Within HISS + one-dimensional multiphonon theory with HSE06 coupling, Mn at the Zr position (Mn(Zr)) in m-O₂Zr (total magnetic moment 3 μB for q = 0 and 4 μB for q = -1) (remark: the host also self-traps holes; other routes probably dominate; depends on where the coupling is taken; such values missed their lab check badly, and real capture can be far faster) is found to have a hole-capture cross section of the -1 charge state at room temperature, direct multiphonon process of 5.7e-16 cm².
Within r2SCAN meta-GGA, an In atom (bonded to 6 O; 3.77 Å from the defect) at an O vacancy holding one H (charge +1; as H on metal; the missing O was bonded to 3 In and 1 Ga; nearest metals In at 2.0 Å, In at 2.4 Å, Ga at 2.5 Å, In at 2.6 Å and In at 2.8 Å) in amorphous In-Ga oxide (In:Ga = 3:1) (remark: such values missed their lab check, which had only other elements; a learned potential made the glass; includes a lasting rearrangement of the glass; the sign means little, as η is near 1) is found to have a ¹¹⁵In C_Q of -164 MHz and an EFG asymmetry parameter η of 0.96.
Within HSE06 hybrid DFT, a P vacancy near the interface of Al2O3 on In-terminated InP(001) (4.9 Å into the InP from interface 2, the lower cation-terminated (001) face of InP against Al2O3, at a site bonded to 4 In) (remark: one site in one model; this method missed its lab check) is found to have a defect level (+1/-1) above E_V of a-Al₂O₃ of 2.31 eV and a depth of the (+1/-1) defect level below the conduction band edge of amorphous Al₂O₃ of 3.12 eV.
the gas-phase oxidative addition Rh(MeCp) + HBr → RhH(MeCp)Br was studied in ωB97X-D3(BJ), where its r_Br–H (broken bond, product geometry) equals 2.76 Å, its Mayer bond index for the cleaved Br-H bond in the product equals 0.03, its interatomic distance R(Rh-Br) of the newly created bond in the product equals 2.38 Å, its Mayer's bond order for the new rhodium-bromine bond in the reaction product equals 0.88, its interatomic distance R(Rh-H) of the newly created bond in the product equals 1.56 Å and its Mayer's bond order for the new rhodium-hydrogen bond in the reaction product equals 0.90.
Within r2SCAN+rVV10, a Mo atom (in a molecule with no bond to the surface; bonded to 4 N) of intact adsorbed Mo(NtBu)2(NMe2)2 on hydroxylated α-Al2O3(0001), with 15.3 bridging OH per nm² (coverage 0.73 per nm²) is found to have a smallest bonded Mo–N distance of 1.76 Å, a longest Mo–N bond of 1.97 Å and a z coordinate relative to the highest non-hydrogen atom of the slab without adsorbate of 4.5 Å.
A C atom (in C6H6N; bonded to H and 2 C, and to W of the surface; C-C 1.43 to 1.46 Å, C-surface W 2.49 Å) of the adsorbed product of the step aniline → NHPh* + H* (aniline dissociates at a bond to H) on bare W(110) surface (0.88 nm⁻² coverage) was studied in RPBE ΔSCF on r2SCAN+rVV10 geometries (remark: not checked against measurements; the product may have lower forms), where its core-level C 1s binding-energy shift (relative to C bonded to H and 2 C in gaseous aniline, C-C 1.39 to 1.40 Å, after adding the adsorbate-free surface's work function) equals -0.60 eV.
A substitutional P dopant neighboring a lattice vacancy (P(Ge)–Va(Ge)) in Ge-I (at the measured lattice, charge 0, spin 1/2, about Cs symmetry, nucleus: Ge with 3 Ge at 2.46 to 2.48 Å, with the most spin) was studied in PBEsol on HSE06 geometries (remark: probably depends on the cell's size; sensitive to the k-mesh), where its net spin within the atom's Voronoi cell equals 0.205 electrons.
An S atom (bonded to Si and Ge of the surface) of adsorbed atomic S on H:Si₀.₅Ge₀.₅(100)-(2×1) with both atoms of every dimer singly H-terminated (0.82 nm⁻² coverage) was studied in r2SCAN+rVV10 (remark: one random arrangement of the alloy; a bond of the surface opens), where its S–Si(surf) bond length equals 2.15 Å, its S–Ge(surf) bond length equals 2.26 Å and its z coordinate relative to the highest non-hydrogen atom of the slab without adsorbate equals 1.4 Å.
the reaction SiF2N(CH3)2* → SiFN(CH3)2* + F* on Si-terminated HfSi(210) (axes b < c < a) was studied in harmonic transition-state theory on rev-vdW-DF2 (remark: this method missed its lab check on barriers), where its lg(k_fwd/s⁻¹) at 200 °C equals 10.3, its lg(k_fwd/s⁻¹) at 300 °C equals 10.8, its lg(k_fwd/s⁻¹) at 400 °C equals 11.2 and its common logarithm of the rate constant of the back reaction in s⁻¹ per site, at 300 °C and unit coverages equals 8.4.
Within r2SCAN-D4/SMD//B3LYP-D4, F⁻ attack on a Sc(OH)F(H₂O)-OSc(OH)₂(H₂O) cluster representing Sc₂O₃ with Sc–O bond rupture in aqueous medium (extra explicit waters: 3, etchant: 1 M, path: new group binds to the metal first) (remark: this method missed its lab check; includes the metal's uptake of water; the metal may hold too few waters; forms with a further bridge, which can be much lower, were left out) is found to have a ΔG of TS1 for Sc-F bond formation at 25 °C with respect to the separate reactants of -36.4 kJ/mol and a Gibbs free energy of TS2 (Sc–O bond cleavage) relative to the separated reactants at 25 °C of -50.3 kJ/mol.
Within HSE06 hybrid DFT, a Si dangling bond (backed by two Si and one Ge) with N in place of the Si near the interface of SiO2 on Si0.5Ge0.5(001) strained to Si (in the Si₀.₅Ge₀.₅, 0.8 Å away from interface 2) (remark: one site in one model) is found to have a net spin moment, q = -1 of 1 μB, a nearest-neighbor distance of the N atom, to Si, charge state -1 of 1.795 Å, an intrinsic atomic orbital (IAO) partial charge of N in charge state -1 of -0.97 e and a max. Hirshfeld spin per atom (Si, q = -1) of 0.14 μB.
gaseous TeCl(NCO) (name: chloro(isocyanato)tellurium) was studied in binary-encounter-Bethe (BEB) theory on G0W0 levels//ωB97X-D3(BJ) (remark: this method missed its lab check), where its maximum of the total ionization cross section σ_ion(E) for electron collisions equals 12.7 Å².
The etch step F2(g) → F (on a further Br) + F (on the site's neighbour Br), with the surface's Si-Br parted (the first reaction of F2 near the Si-Si back bond of (*Si)2SiBr2; once the site has reacted with 1 Br2) on (100) silicon with a 2×1 dimer reconstruction and every dimer atom singly Br-terminated (1.18 nm² slab model) was studied in r2SCAN+rVV10 (remark: includes the strain of a crowded layer; its k-points omit Γ, so the gap may be too wide; one ligand starts as a bridge to another atom), where its pre-reaction highest occupied energy level of the slab with respect to vacuum equals -5.82 eV and its LUMO level of the slab before the etch step (E_vac = 0) equals -4.41 eV.
Within DD-PBE0, chlorine substituting for oxygen in amorphous gallium zinc oxide with Ga:Zn = 5:1 (for E_F at the conduction band minimum and ½Cl₂ and ½O₂ reservoirs, at the oxygen site formerly bound to gallium at 1.81 and 1.92 Å and zinc at 2.02 Å) (remark: a learned potential made the glass; not checked against measurements; one site in one model) is found to have a charged-state formation energy (q = +1) of 3.20 eV.
Within r2SCAN+rVV10//rev-vdW-DF2, the dissociation of adsorbed CH₃CH₂OH into adsorbed CH₃CH₂O and H on C₂H₅-precovered Ru(0001) (4.9 C₂H₅ per nm²) (lateral cell area: 1.02 nm²) (remark: the same calculation in rev-vdW-DF2 missed its lab check on clean surfaces' barriers; the layer has a lower arrangement that the search missed; the layer rearranges into a lower form than its reference; the search may have missed a lower arrangement of the layer; any barrier to entering the layer is left out) is found to have an E_TS − E(gas-phase reactant) of -0.30 eV.
Within HSE06 (relaxed in HSE06), nitrogen substituting for oxygen in amorphous gallium zinc oxide with Ga:Zn = 1:1 (remark: a learned potential made the glass; not checked against measurements, and a related check on crystals missed) is found to have a std. dev. of ΔE_r among sites (O vacancy filling, reactant ½N₂, charge state 0 to -1, Fermi level at the CB minimum) of 0.58 eV and a std. dev. of ΔE_r among sites (O vacancy filling, reactant ½N₂, charge state +2 to -1, Fermi level at the CB minimum) of 0.81 eV.
Within ωB97M-V//ωB97X-D3(BJ), the vapor-phase conversion of IrCl(CO)₃ and SiCl₃ into Ir(CO)₃ and SiCl₄ by an abstraction mechanism (remark: this method missed its lab check on activation energies; strong spin-orbit coupling is left out) is found to have a Δ‡H at 298 K (doublet PES, referenced to separated reactants) of -60.2 kJ/mol.
An In atom (bonded to 5 O; 2.94 Å from the defect) at an O vacancy with one H 6.0 Å away (charge -1; as H on metal; the missing O was bonded to 1 In and 2 Ga; the metals nearest to the vacant site are In at 2.0 Å, Zn at 2.3 Å, Ga at 2.5 Å, Ga at 3.0 Å and In at 3.1 Å) in amorphous 2:3:1 indium-gallium-zinc oxide was studied in r2SCAN meta-GGA (remark: such values missed their lab check, which had only other elements; a learned potential made the glass; it may ionize in a larger cell; metals trap two of the electrons, and in HSE06 such forms are almost never as stable as charge +1), where its ¹¹⁵In C_Q equals 292 MHz and its EFG asymmetry parameter η equals 0.75.
Within HSE06 hybrid DFT, Mn at the Ga position neighboring Zn at the Ga position (Mn(Ga)–Zn(Ga)) in wurtzite GaN (space group P6₃mc, hexagonal) (charge +1, spin 1, about Cs symmetry, nucleus: N with 1 Mn at 1.75 Å, 2 Ga at 2.02 Å and 1 Zn at 2.18 Å, 1.75 Å from the atom with the most spin) is found to have an isotropic part of the nitrogen-14 hyperfine tensor of -3.23 MHz, an axial part b of the ¹⁴N hyperfine interaction (A∥ = a_iso + 2b) of -2.53 MHz, a quadrupolar coupling constant C_Q for nitrogen-14 of 1.27 MHz, an EFG asymmetry parameter η of 0.32, a net spin within the atom's Voronoi cell of -0.068 electrons and a PAW-sphere s spin population of the atom of -0.004 electrons.
out-diffusion of N toward the Mo/Si-terminated t-MoSi₂(110) surface (5 N* per cell, areal density 9.3 nm⁻², weakest-binding N emerging from its minimum-energy site ≤ 2.15 Å deep to its minimum-energy surface site, other N* staying adsorbed) was studied in rev-vdW-DF2 + harmonic transition-state theory (remark: not checked against measurements; the layer reconstructs the surface, and other reconstructions may be lower; a whole plane shifted sideways, so it may depend on the slab's size), where its log10 of the rate coefficient in 1/s at 200 °C equals -5.7, its log10 of the rate coefficient in 1/s at 300 °C equals -2.4 and its log10 of the rate coefficient in 1/s at 400 °C equals -0.1.
Within r2SCAN+rVV10, the band of the symmetric N-H stretch of weakly hydrogen-bonded NH2 bonded to Si (2 modes per cell) at the reacting site after the step Ru(dmbd)(CO)3 → Ru(dmbd)(CO)2* + CO (dmbd = 2,3-dimethylbutadiene) on β-Si3N4(0001) with 6.0 NH2 and 6.0 NH per nm² (1.5 nm² cell) (remark: such values missed their lab check in r2SCAN+rVV10; the product may have lower forms; rough for a hydrogen-bonded group) is found to have an anharmonic frequency (Morse estimate) of 3357 cm-1.
Within ωB97X-D3(BJ), gaseous Ir(Me-amd)(C2H5)I(CO)2 (Me-amd: N,N'-dimethylacetamidinate) is found to have a permanent electric dipole moment (μ) of 4.99 D.
the gas-phase protolysis IrCl(CO)3 + HN(CH3)2 → Ir(N(CH3)2)(CO)3 + HCl was studied in r2SCAN-D4//ωB97X-D3(BJ) (remark: the same calculation in ωB97M-V missed its lab check on transition metals' reaction enthalpies), where its enthalpy of reaction at 298 K equals 75.4 kJ/mol.
Within rev-vdW-DF2, the surface reaction Si₃H₈_ad → SiH₃SiH₂SiH₂_ad + H_ad on Si-terminated NiSi₂(111) in the presence of 15.6 coadsorbed Ni per nm² (lateral cell area: 1.15 nm²) (remark: not checked against measurements; an adsorbate has partly split; it may split as it lands; an adsorbed state may be short-lived) is found to have a reaction energy relative to isolated adsorbed species, without coadsorbate interactions of -0.54 eV.